Li4Pt3O8 (No. 166) by HSE06 -> calculated electronic band gap 3.16 eV
YHf2Rh3 (P4/mmm) by r²SCAN -> calculated electronic band gap 0.00 eV
Rb2MgAt4 (No. 139) by HSE06 -> calculated electronic band gap 2.62 eV
Ti3VRh2 (P4/mmm) by r²SCAN -> calculated electronic band gap 0.00 eV
LaScAu2 (No. 123) by r²SCAN -> calculated electronic band gap 0.00 eV
KIn2TiBr6 (No. 2) by HSE06 -> calculated electronic band gap 2.18 eV
BaRhIrGe2 (No. 119) by r²SCAN -> calculated electronic band gap 0.00 eV
AlGeSe (No. 166) by HSE06 -> calculated electronic band gap 1.38 eV